First-principles data

We ran HISS on Se on N's site in β-Si3N4 (P63/m) (on the N site with 3 Si neighbours at a mean 1.74 Å, net spin 0 μB at charge -1 and 1 μB at charge -2, in a metastable form at charge -1) (remark: it has rearranged away from the named sites; one charge is never the lowest (negative U); from an extrapolated curve; such barriers missed their lab check, and real ones can be far lower) and found that its classical electron trapping barrier from configuration-coordinate potential energy curves, defect charge -1 before capture is 0.04 eV. We ran r²SCAN with HSE06 band edges on sulfur substituting for oxygen in α-Al2O3 and found that its zero-phonon energy for electron capture at a centre of charge +1 is 6.12 eV, its reorganisation energy λ for electron capture by a centre of charge +1 is 1.13 eV, its average phonon energy for electron capture in charge state +1 is 81 meV, its lower bound to the Huang-Rhys S factor for electron capture at a centre in charge state +1 is 14.0, its classical barrier for nonradiative electron capture in the +1 charge state is 5.51 eV and its luminescence band width at 300 K for capture of an electron by the defect with charge +1 is 0.74 eV. We ran ωB97M-V//r²SCAN+rVV10 on Si(nPr)(OMe)3 adsorbed on bare Cu2O(111) (coverage 0.81 per nm², intact) (remark: not checked against measurements) and found that its electronic adsorption energy ΔE_ads, exothermic negative is -2.50 eV. We ran r²SCAN+rVV10//rev-vdW-DF2 on (CH3)3CN/t-MoSi2(112), Si-terminated surface (in-plane cell area 1.24 nm²) (remark: not checked against measurements) and found that its integral formation energy per adsorbate at 0.8 nm⁻² coverage, vs. CH4(g), NH3(g) and H2(g) is 2.06 eV, its integral formation energy per adsorbate at 1.6 nm⁻² coverage, vs. CH4(g), NH3(g) and H2(g) is 2.09 eV, its integral formation energy per adsorbate at 2.4 nm⁻² coverage, vs. CH4(g), NH3(g) and H2(g) is 2.22 eV, its integral formation energy per adsorbate at 3.2 nm⁻² coverage, vs. CH4(g), NH3(g) and H2(g) is 2.41 eV and its integral formation energy per adsorbate at 4.0 nm⁻² coverage, vs. CH4(g), NH3(g) and H2(g) is 2.83 eV. When an O atom (neighbours Ga at 1.97 Å (which has 4 O), Ga at 2.00 Å (5 O), Ga at 2.03 Å (5 O), Ga at 2.24 Å (5 O)) in amorphous form of Ga2O3 (quenched structure 2, no defects, broadening of 1 eV, energy axis shifted so the ZnO peak matches experiment) is calculated with r²SCAN with a full core hole (remark: not checked against measurements; a learned potential made the glass), the O K-edge XAS peak cross-section (1st of 4 peaks) is 1.70 Mb, the absolute height of the 2nd of 4 peaks in the oxygen K-edge absorption spectrum is 0.67 Mb, the O K-edge XANES peak cross-section (peak 3 of 4) is 0.73 Mb and the O K-edge absorption cross section at the 4th of 4 peaks is 0.78 Mb. When silicon substituting for nitrogen in Al7GaN8 (Cm, No. 8) (chemically ordered alloy, host site 2a with 3 Al/1 Ga coordination, d_avg = 1.91 Å) is calculated with r2SCAN (remark: this charge state isn't settled), the nearest-neighbour distance dNN of Si (neighbour: N), charge +5 is 1.83 Å, the distance of the Si atom from the lattice site, charge +5 is 1.61 Å, the nearest-neighbour distance dNN of Si (neighbour: Ga), charge +2 is 2.32 Å, the distance of the Si atom from the lattice site, charge +2 is 0.15 Å, the nearest-neighbour distance dNN of Si (neighbour: Al), charge +1 is 2.27 Å and the distance of the Si atom from the lattice site, charge +1 is 0.10 Å. When an O atom (of a hydroxyl; neighbours Zn at 2.04 Å (which has 3 O), Ga at 2.06 Å (5 O), Ga at 2.20 Å (5 O); H at 0.977 Å; 0.98 Å from the defect) at interstitial H (charge -1; as a hydroxyl; nearest metals Ga at 2.2 Å, Zn at 2.4 Å, Ga at 2.4 Å, In at 2.9 Å and Ga at 3.0 Å) in amorphous form of InGaZnO4 is calculated with r²SCAN ΔSCF (remark: a learned potential made the glass; metals trap two of the electrons, and in HSE06 such forms are almost never as stable as charge +1; includes a lasting rearrangement of the glass; without the cell's charged background, about 0.2 eV higher per unit of positive charge), the ΔEB(O 1s) with respect to the pristine-film O average is 0.89 eV. When vanadium substituting for silicon in 4H-CSi (P63mc, No. 186) (4H, Si(k) site, q = +1, free-carrier scattering neglected, directionally averaged) is calculated with r²SCAN + T-matrix and Boltzmann transport (remark: this method missed its lab check on dopants that give free carriers; the defect's scattering is probably a little low), the critical defect concentration for a 10% drop in κL at 300 K is 8.9e+18 cm^-3 and the critical defect concentration for a 50% drop in κL at 300 K is 1.7e+20 cm^-3. When RuCp2 adsorbed on Ir(111), with a quarter layer of O in fcc hollows (2×2) (coverage 0.98 per nm², intact) is calculated with rev-vdW-DF2 (remark: partly dissociated, with a bond stretched by over 18%), the min. d(C–Ir), adsorbate C to surface Ir is 2.12 Å. We ran HSE06 + a hydrogenic model with r²SCAN's band mass on a copper interstitial in Ge4SSe3 (P-1, No. 2) (ordered alloy) (remark: a lower state may be missing; less sure for a partly filled d or f shell; this method missed its lab check) and found that its (+1/0) level relative to the valence band maximum is 1.45 eV and its donor ionization energy (+1/0) is 0.01 eV. We ran rev-vdW-DF2//r²SCAN+rVV10 on the reaction GeH2* → Ge* + H2(g) (elimination from an adsorbed fragment; the group's H leaves with one of its own H atoms) bridging neighbouring atoms of two dimers in one row (Ge and Ge) on otherwise clean Si(001)-2×1, with its top layer of Ge (2.36 nm² cell) (remark: not checked against measurements; other bonds change too; the surface rearranged as it relaxed) and found that its ΔE_rxn (separated products) is 0.00 eV, its reaction energy, final state = products on the surface before desorption is -0.02 eV and its desorption energy of the gaseous product is 0.02 eV. When inward diffusion of O at the Ru/Si-terminated CsCl-type RuSi(110) surface (oxygen coverage 1.4 nm⁻², from the most favorable site on the surface to the most favorable one at most 2.15 Å beneath it) is calculated with r²SCAN+rVV10 on rescaled rev-vdW-DF2 geometries (remark: not checked against measurements), the energy barrier for the entire pathway, neglecting zero-point vibrational energy is 3.70 eV. We ran ωB97M-V/SMD//B3LYP-D4 with no outer waters on [TiF3(OH)(H2O)2] in aqueous solution (S = 0 state in a distorted octahedral environment) and found that its IAO partial charge of Ti is 1.61 e, its mean IAO partial charge on the F ligands is -0.53 e, its mean q_IAO per H₂O ligand is 0.15 e, its partial charge on the hydroxide ligand from intrinsic atomic orbital analysis is -0.31 e and its maximum hydrogen IAO charge is 0.437 e. When the reaction [C6H6N]* + Hf(OtBu)4 → OtBu* + [C6H6N]Hf(OtBu)3 (Hf(OtBu)4 = tetrakis(tert-butoxo)hafnium) at a full inhibitor layer of aniline (bound by aniline + OH* → C6H6N* + H2O; 4.2 per nm²), less one molecule per cell, on a-HfO2 with a surface OH coverage of 6.7 per nm² (A = 1.19 nm² per cell) is calculated with rev-vdW-DF2//r²SCAN+rVV10 (remark: not checked against measurements; an unconfirmed saddle; crowded by its periodic images; one patch of a glass that a learned potential made), the barrier height measured from the adsorbed state is 2.06 eV. When the reaction SiH2Cl2(g) → SiHCl2* + H* (dissociative adsorption) at the two atoms of the upper terrace's last dimer (bare Si and bare Si) on clean Si(001)-2×1 with rebonded SB steps (4.73 nm² cell) is calculated with RPBE//r²SCAN+rVV10 (remark: not checked against measurements; the steps were kept buckled, though a level form with spins is lower in some methods), the E_ads of the unreacted molecule (negative = bound) is 0.24 eV and the E_rxn (product vs. separated reactants) is -1.60 eV. When Al substituting for one Ti atom at a depth of 3.8 Å in Si/Ti-terminated Ti5Si3(0001) is calculated with rev-vdW-DF2 (remark: this method missed its lab check on pure metals; not fully relaxed), the E_f(Al_Ti) with respect to solid Al and Ti is 1.05 eV.